Calculated properties

Within r2SCAN meta-GGA, an O atom (bonded to 1 Ga and 2 Zn at 1.81 to 1.95 Å) in a-InGaZnO4 (low density, 5.53 g/cc) (defect-free, quenched sample 6) (remark: such values missed their lab check; a learned potential made the glass) is found to have a ¹⁷O quadrupole coupling C_Q (eQV_zz/h) of 4.28 MHz and a η (EFG) of 0.49.